Simulation summary

Task: estimate the ωB97X-D3(BJ) result for gaseous TiCp2⁺ (doublet, cation of: bis(cyclopentadienyl)titanium).
Answer: Hirshfeld atomic charge of Ti 0.51 e, net charge on each Cp ligand from Hirshfeld population analysis 0.24 e, Hirshfeld spin density on Ti 0.91 and Hirshfeld spin population on each cyclopentadienyl ligand 0.04

Q: What does ωB97M-V//ωB97X-D3(BJ) give for the gas-phase dissociative electron attachment e⁻ + ZnEt(iPr) → Zn(iPr)⁻ + C2H5 (remark: not checked against measurements)?
A: The E_th (thermochemical, 0 K) is 1.93 eV.

Task: estimate the r2SCAN-D4//ωB97X-D3(BJ) result for the gas-phase ion-pair formation e⁻ + NiH(acac) → NiH⁺ + acac⁻ + e⁻ (acac: acetylacetonato) (remark: not checked against measurements).
Answer: E_th (thermochemical, 0 K) 9.68 eV

Q: What does rev-vdW-DF2//r2SCAN+rVV10 give for the etch step *RhF + *F → RhF2(g) (the Rh is an adatom, and takes F from the terrace) on Rh(111) bearing 4.0 terrace F per nm² (0.99 nm² cell) (remark: not checked against measurements; its electronic state is in doubt; r2SCAN+rVV10's magnetism here may be an artefact)?
A: The reaction energy to the adsorbed products, before desorption is -0.31 eV and the E(adsorbed product, lowest form found) − E(reactant state) is -0.44 eV.